Computed values

Task: estimate the r²SCAN result for L12 TiIr<sub>3</sub> (Pm-3m, No. 221).
Answer: superconducting energy gap 0.084 meV, London penetration length 39 nm, ξ 900 nm, electronic specific heat coefficient γ including electron-phonon enhancement 10 mJ/(K² mol of formula units), total DOS at the Fermi level (both spins) 0.74 per eV per atom and plasma frequency 6.0 eV